DFT results

According to r2SCAN+rVV10, Li3Sr2Bi [R-3m, no. 166] has a shear modulus of elasticity of 11 GPa and a Young's modulus (Y) of 29 GPa.
According to r2SCAN+rVV10, Li3Sr2AgTe4 [P-3m1, no. 164] has a shear modulus of elasticity of 20 GPa and a Young's modulus (Y) of 50 GPa.